{"formula": "AsP5", "sg": "Cm", "xc": "LDA", "remark": "doubtful: the gap is so narrow that the bands may be inverted", "electron effective mass [mₑ]": 0.38}
{"formula": "BeCdGe2As4", "sg": "I-4", "xc": "WC", "remark": "doubtful: the gap is so narrow that the bands may be inverted", "electron effective mass [mₑ]": 0.03}